Calculated properties

r²SCAN+U predicts that VCaNa2Cl6 [No. 146] has a magnetic moment of 0.30 μB/atom.
r²SCAN+U+rVV10 predicts that Mn2TlBr6 [No. 162] has a magnetic moment of 0.00 μB/atom.